crystal; symmetry; case; theory; atomic volume [Å³/atom]
GaAlAsSb; #156; -; CHGNet 0.3.0 (machine-learned potential); 26.3
zinc-blende tin carbide; -; -; PET-MAD-S 1.6 (machine-learned potential); 16.1
Cd3Hg2S3Se2; #160; (0001)-plane biaxial strain: -0.5%; DFT-PBE; 27.7
HfNb4N5; #139; uniaxial [001] strain of +0.75%; DFT-PBE; 11.1